Within HSE06-D3(BJ)//r2SCAN+rVV10, the reaction PH3(g) → PH2* + H* (dissociative adsorption; PH2 goes to the Si atom and H to the Ge atom) at neighbouring atoms of two dimers in one row (bare Si and bare Ge) on clean Si(001)-(2×1) surface (2.36 nm² cell) (remark: not checked against measurements; a state with two lone dangling bonds may have a lower, spin-polarized form) is found to have a reaction energy ΔE, separated reactants → product of -1.81 eV.

The reaction Si-H* + Mo(NMe2)4 → Si-Mo(NMe2)3* + HNMe2 (Mo(NMe2)4 = tetrakis(dimethylamido)molybdenum) on 2×1-reconstructed Si(100) with both atoms of each dimer terminated by one H apiece (1.18 nm² cell) was studied in optB88-vdW//r2SCAN+rVV10 (remark: not checked against measurements), where its reaction energy from the separated reactants to the separated products equals -0.62 eV.

the surface reaction HCO_ads → CH_ads + O_ads on IrAl(110), Al/Ir termination was studied in rev-vdW-DF2 (remark: not checked against measurements), where its surface reaction energy ΔE, each adsorbate in its own cell equals 0.03 eV.

The reaction RuO4 → RuO4* (with its Ru=O added across a bond of the surface's Si, which opens) on dried amorphous SiO2 with 1.4 × 10¹⁴ free OH/cm² and strained, exposed surface Si (1.45 nm² cell) was studied in rev-vdW-DF2//r2SCAN+rVV10 (remark: not checked against measurements; one patch of a glass that a learned potential made; the slab has a lower form), where its ΔEr for forming the adsorbed products from the non-interacting reactants equals -0.73 eV.

Within r2SCAN+rVV10//rev-vdW-DF2, adsorbed MoCl5 + adsorbed H → adsorbed MoCl4 + adsorbed HCl on Si-terminated tetragonal MoSi2(112) (remark: this method puts whole depositions too far uphill) is found to have a surface reaction energy ΔE, each adsorbate in its own cell of 1.31 eV.

Within HSE06-D3(BJ)//r2SCAN+rVV10, the reaction [C2H3O2]* + MoOF4 → F* + [C2H3O2]MoOF3* at a full inhibitor layer of acetic acid (bound by AcOH + OH* → C2H3O2* + H2O; 5.4 per nm²), less one molecule per cell, on amorphous Al2O3 film surface with an areal OH density of 7.2/nm² (1.11 nm² cell) (remark: not checked against measurements; in the adsorbed product the ligand only bridges to the surface; one patch of a glass that a learned potential made; the reference layer relaxed to a lower form; the slab has a lower form) is found to have a ΔEr for forming the adsorbed products from the non-interacting reactants of -0.79 eV.

Within r2SCAN+rVV10, the reaction [C4H9S]* + CoCp(CO)2 → [C4H9S]Co(C5H5)(CO)* + CO (CoCp(CO)2 = dicarbonyl(cyclopentadienyl)cobalt) at a full inhibitor layer of butanethiol (bound by BuSH → C4H9S* + ½ H2; 5.7 per nm²), less one molecule per cell, on clean (0001) surface of ruthenium (1.57 nm² cell) (remark: not checked against measurements; a spectator ligand has slipped on or left its metal; other bonds change too) is found to have a reaction energy from the separated reactants to the separated products of 0.35 eV.

the dissociation of adsorbed CH3C(CH)CH3 into adsorbed CH3C(C)CH3 and H on Mo(110) was studied in optB88-vdW//rev-vdW-DF2 (remark: not checked against measurements), where its surface reaction energy ΔE, each adsorbate in its own cell equals -0.46 eV.

Within r2SCAN+rVV10//rev-vdW-DF2, the reaction NiI* → Ni* + I* on Ni-terminated δ-Ni2Si(100) (axes b < a < c) (remark: this method puts whole depositions too far uphill) is found to have a surface reaction energy ΔE, each adsorbate in its own cell of 0.28 eV.

The reaction Cl(g) + H* → HCl(g) (abstraction by a radical) at a surface Ge atom next to Si on hydrogen-covered silicon (001) 2×1 surface (2.36 nm² cell) was studied in r2SCAN+rVV10 (remark: not checked against measurements), where its reaction energy from separated reactants to separated products equals -1.39 eV, its reaction energy from separated reactants to adsorbed products, before desorption equals -1.60 eV and its desorption energy E_des (gaseous product) equals 0.22 eV.

Within rev-vdW-DF2//r2SCAN+rVV10, the reaction HfCp(NMe2)3 → C11H22HfN3* + H* (by C-H scission; HfCp(NMe2)3 = (cyclopentadienyl)tris(dimethylamido)hafnium) at a full inhibitor layer of 1,3-dimethylimidazol-2-ylidene (bound by IMe → C5H7N2* + ½ H2; 3.4 per nm²) on clean (111) surface of copper (1.48 nm² cell) (remark: not checked against measurements; a product has no bond to the surface, and might desorb; the inhibitors move aside, over an unknown barrier) is found to have a ΔEr for forming the adsorbed products from the non-interacting reactants of 0.79 eV.

the reaction Ti(N(CH3)2)3(Cp)* → Ti(N(CH3)2)3* + (Cp)* on Si-terminated TiSi(210) (axes b < c < a) was studied in optB88-vdW//rev-vdW-DF2 (remark: this method puts whole depositions too far uphill), where its surface reaction energy ΔE, each adsorbate in its own cell equals -1.54 eV.